First-principles data

Compound & Symmetry & Case & Functional & Relaxation volume Ω_rel in the bulk-like region distant from the fault [Å³] \\
\hline
hexagonal SiC & P63mc & substitutional Te on the Si site at the (4,1) stacking fault on the (0001) plane, 4H polytype, Zhdanov numbers counted towards the Si face, charge 0 & r2SCAN (VASP) & 11.1 \\